AgB2HfO6 [C2/c, no. 15] by DFT (r2SCAN) -> calculated electronic band gap 0.56 eV
Ti4Nb2In3 [C2/m] by DFT (r2SCAN) -> number of electrons in occupied 5p states per In atom 2.5, band center ε_5p − EF of occupied In states -2.53 eV
PaRb3Se8Y3 [R-3m, no. 166] by r2SCAN+rVV10 -> net magnetization 0.00 μ_B/atom
C5H8N4OS [P2_1/c, no. 14] by r2SCAN+rVV10 -> NN H–N separation 1.02 Å, NN C–H separation 1.08 Å, NN C–O separation 1.24 Å, NN C–N separation 1.32 Å, shortest C–C distance 1.36 Å, NN C–S separation 1.73 Å